{"compound": "tetragonal TiAlPbLaO6", "space_group": "P4/nmm", "method": "MACE-MPA-0 (machine-learned potential)", "E_form [eV per atom]": -2.92}
{"compound": "orthorhombic PtNa2O2", "space_group": "Immm", "system": "ε = +1.5% along [001], all other strain components zero", "method": "PBE", "static dielectric constant": 9.7}
{"compound": "orthorhombic WTi", "space_group": "Cmmm", "system": "(001) in-plane biaxial strain of -1%", "method": "MACE-MPA-0 (machine-learned potential)", "E_strain [meV atom⁻¹]": 3.388, "direction-averaged in-plane stress σ_ip (positive for tension) [GPa]": -3.461}
{"compound": "collinsite (MgCa2H4P2O10)", "system": "(001) in-plane biaxial strain of +1%", "method": "vdW-DF-C09", "hole eff. mass (directional harmonic avg.) [mₑ]": 2.977}
{"compound": "hexagonal zinc telluride (ZnTe)", "space_group": "P6422", "system": "(0001) in-plane biaxial strain of +0.75%", "method": "PBEsol", "E_strain [meV atom⁻¹]": 0.660, "direction-averaged in-plane stress σ_ip (positive for tension) [GPa]": 0.641}
{"compound": "monoclinic NiRuGe2", "space_group": "P21", "system": "(010) in-plane biaxial strain of +3%", "method": "AM05", "remark": "doubtful", "density of states within about 0.2 eV of the Fermi energy [states/eV per atom]": 0.236}
{"compound": "monoclinic SnGeSi4O12", "space_group": "C2", "system": "external pressure of 4 GPa", "method": "HSE06@PBE", "calculated energy gap [eV]": 5.68}
{"compound": "tungsten disulphide (WS2)", "system": "two-dimensional structure, -1% equibiaxial in-plane strain", "method": "Stillinger-Weber (force field)", "remark": "without LO-TO splitting", "top zone-centre optical mode [cm^-1]": 486}
{"compound": "Sn4ZrSe10", "space_group": "P-3m1", "method": "rVV10", "remark": "doubtful: the gap is so narrow that the bands may be inverted", "hole eff. mass (directional harmonic avg.) [mₑ]": 0.456}
{"compound": "RuOCl2", "system": "two-dimensional structure, +2% equibiaxial in-plane strain", "method": "MS2", "density of states within about 0.2 eV of the Fermi energy [states/eV per atom]": 0.283}
{"compound": "L10 ZnPt", "system": "(001) in-plane biaxial strain of -1.2%", "method": "PW91", "density of states within about 0.2 eV of the Fermi energy [states/eV per atom]": 0.239, "⟨v_F⟩ [10⁵ m/s]": 11.04}
{"compound": "tetragonal SnPbBa2O6", "space_group": "I4/m", "system": "external pressure of 6 GPa", "method": "PBE+D3", "average volume per atom [Å3/atom]": 14.6}
{"compound": "TaNbS2Se2", "system": "sheet, +0.8% biaxial strain in its plane", "method": "LDA", "vacuum work function [eV]": 5.20}
{"compound": "hexagonal Ge2Bi2Te5", "method": "GW (G₀W₀@PBE)", "calculated min. direct gap [eV]": 0.891}
{"compound": "monoclinic SnTi3O8", "space_group": "C2/m", "method": "GFN1-xTB (tight binding)", "hole eff. mass (directional harmonic avg.) [mₑ]": 0.863}
{"compound": "Mn3Zn5O8", "space_group": "Cm", "method": "PBE+U", "largest local magnetic moment (spin contribution) [Bohr magnetons]": 4.560}